Calculated properties

We ran r2SCAN-D4/SMD//B3LYP-D4 on water-induced Si–O bond scission in aqueous Si(OH)3-OSi(OH)3 (a molecular model of SiO2) (associative pathway in pure water, 4 extra explicit H2O) (remark: this method missed its lab check; the change with temperature is unreliable) and found that its log10 of the Eyring rate per bond in s⁻¹ (80 °C, in pure water) is 1.5 and its log10 of the Eyring rate per bond in s⁻¹ (160 °C, in pure water) is 1.3.

When the cleavage of the Si–H bond in the SiGe cluster model SiH2(GeH3)-H by aqueous F⁻ (plus 3 explicit H2O, etchant conc. 1 M, proceeding associatively) is calculated with DLPNO-CCSD(T)/CBS//B3LYP-D4 plus ωB97M-V/SMD solvation (remark: this method missed its lab check; the change with temperature is unreliable), the log10 of the Eyring rate per bond in s⁻¹ (80 °C, 1 mol/L of etchant) is -7.0.

We ran r2SCAN-D4/SMD//B3LYP-D4 on the aqueous cleavage of the Sn-O bond of Sn(CH3)(OH)2-OSn(OH)2CH3 (a cluster model of a tin-oxo resist) by HO2⁻ (keeping its O-O bond) (3 added explicit waters, c(etchant) = 1 mol/L, via initial addition of the new group to the metal) (remark: this method missed its lab check; the change with temperature is unreliable; rough, as its top isn't a saddle; the metal has fewer neighbors than in many solids, so may react far more easily than its film; the metal may hold too few waters; ωB97M-V's barriers on metals are below measured ones; forms with a further bridge, which can be much lower, were left out) and found that its log10 of the Eyring rate per bond in s⁻¹ (80 °C, 1 mol/L of etchant) is 7.5.

We ran ωB97M-V/C-PCM//B3LYP-D4 on the aqueous cleavage of the Si-N bond of Si(SiH3)2(NH2)-NHSiH3 (a cluster model of silicon-rich nitride) by acid hydrolysis with H3O⁺ (plus 3 explicit H2O, etchant conc. 1 M, proceeding associatively) (remark: this method missed its lab check; the change with temperature is unreliable; ωB97M-V's Si-N barriers are far below those from measured etch rates) and found that its log10 of the Eyring rate per bond in s⁻¹ (80 °C, 1 mol/L of etchant) is 6.8 and its log10 of the Eyring rate per bond in s⁻¹ (160 °C, 1 mol/L of etchant) is 6.5.

We ran PBE0-D3(BJ)/SMD//B3LYP-D4 on the aqueous cleavage of the Si-C bond of Si(OH)3-CH2SiH3 (a cluster model of SiC or SiCO) by two HF (explicit solvation by 3 extra waters, 1 molar etchant in preassociated form, associative channel) (remark: this method missed its lab check; the change with temperature is unreliable) and found that its log10 of the Eyring rate per bond in s⁻¹ (80 °C, 1 mol/L of preassociated etchant) is -13.0.

We ran r2SCAN-D4/SMD//B3LYP-D4 on Si-O bond breaking by NH3(aq) in SiO2 modeled as a Si(OSiH3)2F-OSiH3 cluster (plus 3 explicit H2O, etchant conc. 1 M, proceeding associatively) (remark: this method missed its lab check; the change with temperature is unreliable) and found that its log10 of the Eyring rate per bond in s⁻¹ (80 °C, 1 mol/L of etchant) is 1.0.

When the aqueous cleavage of the Ti-O bond of Ti(OH)3-OSi(OH)3 (a cluster model of a silicate of Ti) by acid hydrolysis with H3O⁺ (3 further explicit waters, etchant at 1 mol/L, hydrolysis) is calculated with r2SCAN-D4/SMD//B3LYP-D4 (remark: this method missed its lab check; the change with temperature is unreliable; the metal has fewer neighbors than in many solids, so may react far more easily than its film; the metal may hold too few waters; ωB97M-V's barriers on metals are below measured ones; forms with a further bridge, which can be much lower, were left out), the log10 of the Eyring rate per bond in s⁻¹ (80 °C, 1 mol/L of etchant) is 6.6 and the log10 of the Eyring rate per bond in s⁻¹ (160 °C, 1 mol/L of etchant) is 5.7.

When the aqueous cleavage of the Si-H bond of Si(OSiH3)3-H (a cluster model of silicon's native oxide) by F⁻ (plus 3 explicit H2O, etchant conc. 1 M, proceeding associatively) is calculated with ωB97M-V/C-PCM//B3LYP-D4 (remark: this method missed its lab check; the change with temperature is unreliable), the log10 of the Eyring rate per bond in s⁻¹ (80 °C, 1 mol/L of etchant) is -0.3.

When water-induced In–P bond scission in aqueous In(OH)2(H2O)-PH2 (a molecular model of InP) (1 further explicit water, in pure water, hydrolysis) is calculated with PBE0-D3(BJ)/SMD//B3LYP-D4 (remark: this method missed its lab check; the change with temperature is unreliable; the metal has fewer neighbors than in many solids, so may react far more easily than its film; the metal may hold too few waters; ωB97M-V's barriers on metals are below measured ones), the log10 of the Eyring rate per bond in s⁻¹ (80 °C, in pure water) is -0.1 and the log10 of the Eyring rate per bond in s⁻¹ (160 °C, in pure water) is 0.9.

We ran ωB97M-V/C-PCM//B3LYP-D4 on Si–N bond cleavage in Si(NHSiH3)2F-NHSiH3 (a silicon nitride cluster model) by OH⁻ with N(CH3)4⁺ in aqueous solution (explicit solvation by 3 extra waters, 1 molar etchant in preassociated form, associative channel) (remark: this method missed its lab check; the change with temperature is unreliable; ωB97M-V's Si-N barriers are far below those from measured etch rates) and found that its log10 of the Eyring rate per bond in s⁻¹ (80 °C, 1 mol/L of preassociated etchant) is 4.5.

When OH⁻-induced splitting of Ga(OH)2(H2O)-PH2 (GaP model cluster) at its Ga–P bond under aqueous conditions (hydrolytic pathway, 1 M etchant, 2 added explicit waters) is calculated with DLPNO-CCSD(T)/CBS//B3LYP-D4 plus ωB97M-V/SMD solvation (remark: this method missed its lab check; the change with temperature is unreliable; the metal has fewer neighbors than in many solids, so may react far more easily than its film; the metal may hold too few waters; ωB97M-V's barriers on metals are below measured ones), the log10 of the Eyring rate per bond in s⁻¹ (80 °C, 1 mol/L of etchant) is -2.1.

When the aqueous cleavage of the Si-O bond of Si(CH3)3-OSi(OH)3 (a cluster model of a silylated oxide or low-k film) by H3PO4 (3 further explicit waters, etchant at 1 mol/L, direct path with no adduct) is calculated with r2SCAN-D4/SMD//B3LYP-D4 (remark: this method missed its lab check; the change with temperature is unreliable), the log10 of the Eyring rate per bond in s⁻¹ (80 °C, 1 mol/L of etchant) is -4.0 and the log10 of the Eyring rate per bond in s⁻¹ (160 °C, 1 mol/L of etchant) is -2.7.